DFT results

formula, space group, case, functional, calculated band gap [eV], experimental value
rhombohedral potassium niobate, -, -, r2SCAN meta-GGA, 2.74, -
gallium arsenide (GaAs), -, "+2.4% biaxial strain in the (110) plane, other dimensions held", DFT (PBEsol), 0.00, unstrained GaAs (F-43m): band gap = 1.4 eV (300 K)
HfSnS4, -, nanosheet, RPBE, 0.39, -
ordered NbAs0.375P0.625, Cm, +1% biaxial strain in the (001) plane, DFT (PBEsol), 0.00, -
La2ScCr, Pmm2, -, DFT-LDA, 0.00, -
HfSi5N8, R-3m, on the lattice of GeSi5N8, DFT-LDA, 1.63, -
InPS3, Immm, -, GW (G0W0 from PBEsol), 2.65, -
TaCrN2, P3m1, -, DFT (PBEsol), 0.00, -